{"compound": "TbCmV2O8", "space_group": "I-4m2", "method": "r²SCAN shifted to the HSE06 gap", "remark": "4f levels left out", "onset of direct absorption at 1 per μm [eV]": 4.37, "computed onset above band gap [eV]": 0.33, "onset of direct absorption at 10 per μm [eV]": 4.89, "direct absorption at 589 nm [per μm]": 0.00, "efficiency of an ideal solar cell 0.5 μm thick by direct absorption [%]": 0.0}
{"compound": "NaSnClF2", "space_group": "P2_1/m", "method": "r²SCAN shifted to the HSE06 gap", "onset of direct absorption at 1 per μm [eV]": 4.71, "computed onset above band gap [eV]": 0.21, "onset of direct absorption at 10 per μm [eV]": 4.85, "direct absorption at 589 nm [per μm]": 0.00, "efficiency of an ideal solar cell 0.5 μm thick by direct absorption [%]": 0.0}
{"compound": "RbKTeF6", "space_group": "P3", "method": "r²SCAN shifted to the HSE06 gap", "onset of direct absorption at 1 per μm [eV]": 6.37, "computed onset above band gap [eV]": 0.11, "onset of direct absorption at 10 per μm [eV]": 6.37, "direct absorption at 589 nm [per μm]": 0.00, "efficiency of an ideal solar cell 0.5 μm thick by direct absorption [%]": 0.0}
{"compound": "Na4PaF10", "space_group": "P4/m", "method": "r²SCAN shifted to the HSE06 gap", "onset of direct absorption at 1 per μm [eV]": 4.60, "computed onset above band gap [eV]": 0.72, "onset of direct absorption at 10 per μm [eV]": 4.75, "direct absorption at 589 nm [per μm]": 0.00, "efficiency of an ideal solar cell 0.5 μm thick by direct absorption [%]": 0.0}